Q: What does r2SCAN give for a neutral indium-site vacancy (V(In)) in In2AsP [P-4m2, tetragonal] (32-atom host supercell) (remark: doubtful: the moment doesn't fit the electron count, so bands are partly filled on this k-mesh)?
A: The cell spin magnetic moment is 1.846 μB and the highest spin moment of any atom is 0.164 μB.

Task: estimate the PBE+D3(BJ) result for a boron substitutional on carbon (B(C)) in calcite-type CdCO3 (with 12.5% boron) (remark: doubtful).
Answer: cell spin magnetic moment 1 μB

Task: estimate the r²SCAN+rVV10 result for a neutral tin-site vacancy (V(Sn)) (next to 6 I) in Sn2BrI3 [P3m1, trigonal] (24-atom host supercell) (remark: doubtful).
Answer: cell spin magnetic moment 1.997 μB

Q: What does r2SCAN give for In substituting for Pb (site 2 of 2) in Pb2SnTiO6 [R3m] (1 in 6)?
A: The cell spin magnetic moment is 1 μB and the highest spin moment of any atom is 0.441 μB.

Q: What does mBJ give for a neutral magnesium-site vacancy (V(Mg)) (site 1 of 3) in Mg2ZnO3 [P2/m, monoclinic] (24-atom host supercell)?
A: The cell spin magnetic moment is 2 μB and the highest spin moment of any atom is 0.307 μB.

Task: estimate the LDA+U result for a phosphorus substitutional on oxygen (P(O)) (2-fold site) in VO2 [Pnma, orthorhombic] (1 out of 16).
Answer: cell spin magnetic moment 7 μB and highest spin moment of any atom 1.068 μB

Task: estimate the PBE result for an indium substitutional on germanium (In(Ge)) in Mg2GeSiO6 [R3, rhombohedral] (1 out of 4).
Answer: cell spin magnetic moment 1 μB and highest spin moment of any atom 0.094 μB

Q: What does r2SCAN give for a neutral tin-site vacancy (V(Sn)) (site 1 of 3) in Sn3Si7 [Cm, monoclinic] (30-atom host supercell) (remark: doubtful: the moment doesn't fit the electron count, so bands are partly filled on this k-mesh)?
A: The cell spin magnetic moment is 0.750 μB and the highest spin moment of any atom is 0.174 μB.

Task: estimate the PBE+D3(BJ) result for a neutral interstitial hydrogen atom (H(i)) in spinel MgIn2O4 (28-atom host supercell) (remark: doubtful).
Answer: cell spin magnetic moment 0.020 μB and highest spin moment of any atom 0.003 μB

Task: estimate the PBE+D3(BJ) result for a vanadium substitutional on tungsten (site 1 of 4) in WSeTe [P3m1, trigonal] (1 out of 12) (remark: doubtful).
Answer: cell spin magnetic moment 0.124 μB and highest spin moment of any atom 0.050 μB

Task: estimate the PBE result for a nickel substitutional on cobalt (Ni(Co)) in skutterudite CoSb3 (with 25% nickel) (remark: doubtful).
Answer: cell spin magnetic moment 0.306 μB and highest spin moment of any atom 0.072 μB

Task: estimate the PBE result for a neutral cadmium-site vacancy (V(Cd)) (site 3 of 5) in Cd5HgS6 [Cm, monoclinic] (24-atom host supercell) (remark: doubtful).
Answer: cell spin magnetic moment 0.331 μB and highest spin moment of any atom 0.066 μB

Q: What does PBE give for a neutral Zn vacancy (site 1 of 2) in HgZn2S3 [P63mc] (36-atom cell) (remark: doubtful)?
A: The cell spin magnetic moment is 0.498 μB and the highest spin moment of any atom is 0.047 μB.

Q: What does r2SCAN give for a neutral arsenic self-interstitial (As(i)) in Al3NPAs [Imm2, orthorhombic] (30-atom host supercell)?
A: The cell spin magnetic moment is 1 μB and the highest spin moment of any atom is 0.277 μB.

Q: What does PBEsol give for a lanthanum substitutional on thorium (La(Th)) in zircon ThGeO4 (1 out of 6) (remark: doubtful)?
A: The cell spin magnetic moment is 0.337 μB and the highest spin moment of any atom is 0.063 μB.

Q: What does r²SCAN+D3(BJ) give for a neutral N vacancy in AgNO2 [Imm2] (32-atom cell)?
A: The cell spin magnetic moment is 1 μB and the highest spin moment of any atom is 0.428 μB.

Task: estimate the PBEsol result for a neutral Te-on-Ga antisite (site 2 of 3) in a sheet of GaTe (36-atom cell).
Answer: cell spin magnetic moment 1 μB and highest spin moment of any atom 0.161 μB

Task: estimate the r²SCAN+rVV10 result for an arsenic substitutional on sulfur (As(S)) (site 5 of 5) in Sn3S5Se [P3m1, trigonal] (1 out of 20).
Answer: cell spin magnetic moment 1 μB and highest spin moment of any atom 0.257 μB

Q: What does PBE give for a gold substitutional on cadmium (Au(Cd)) (next to 3 S and 1 Se) in Cd2SSe [P3m1, trigonal] (1 out of 18) (remark: doubtful)?
A: The cell spin magnetic moment is 0.217 μB and the highest spin moment of any atom is 0.050 μB.

Task: estimate the LDA result for a neutral Zn vacancy (site 2 of 2) in Zn2GaAl3O8 [Cm] (28-atom cell).
Answer: cell spin magnetic moment 2 μB and highest spin moment of any atom 0.378 μB

Q: What does PBEsol give for N substituting for O (site 3 of 4) in Zn4GeSiO8 [P3m1] (1 in 16)?
A: The cell spin magnetic moment is 1 μB and the highest spin moment of any atom is 0.185 μB.

Task: estimate the PBEsol result for a neutral F interstitial in Zr3Si3N8 [R3] (28-atom cell).
Answer: cell spin magnetic moment 1 μB and highest spin moment of any atom 0.197 μB

Task: estimate the r2SCAN result for a bismuth substitutional on sulfur (Bi(S)) (site 2 of 2) in Zn3SSeTe [P3m1, trigonal] (1 out of 6).
Answer: cell spin magnetic moment 1 μB and highest spin moment of any atom 0.175 μB

Q: What does PBE give for N substituting for O (site 6 of 6) in TaNbO5 [P2/m] (5% N)?
A: The cell spin magnetic moment is 1.002 μB and the highest spin moment of any atom is 0.474 μB.